Formula	Space group	System	Functional	Average nearest-neighbor outward relaxation at the defect site [Å]	Maximum host-atom displacement [Å]
YLuO3	R3c	neutral Lu vacancy, 30-atom cell	hybrid DFT (HSE06)	0.285	0.418
GaPt4Sc5	P4/mmm	Sc_Pt (q = 0) (site 2 of 2), 40-atom supercell	DFT (r2SCAN)	0.136	0.424
GeS5Sr4	I4	S_Ge (q = 0), 40-atom supercell	hybrid DFT (HSE06)	-0.047	0.411
NNbO3Zr	P21	Va_O (q = 0) (next to 1 Nb and 2 Zr), 24-atom supercell	hybrid DFT (HSE06)	0.007	0.130
MnAu5Zn2	Pbam	neutral Au vacancy (site 1 of 3), 32-atom cell	DFT (r2SCAN)	-0.069	0.180
Ca2S4Sn	Ama2	Sn_Ca (q = 0) (5-fold site), 28-atom supercell	hybrid DFT (HSE06)	0.050	0.166
Ge3Si10Sn	R3m	Va_Ge (q = 0) (site 1 of 3), 42-atom supercell	DFT (r2SCAN)	-0.303	0.633
NbO3Sr	R-3c	Va_Nb (q = 0), 40-atom supercell	DFT (r2SCAN)	0.187	0.519